ScTiRhIr (F-43m) by r2SCAN (remark: elastically unstable) → elastic stiffness constant C11 180 GPa, elastic stiffness constant C12 194 GPa, elastic stiffness constant C44 65.9 GPa
BaCaAg2In2 (P-3m1) by r2SCAN → elastic stiffness constant C11 76.6 GPa, elastic stiffness constant C12 39.1 GPa, elastic stiffness constant C13 24.2 GPa, elastic stiffness constant C33 46.5 GPa, elastic stiffness constant C44 7.0 GPa, elastic stiffness constant C14 -0.2 GPa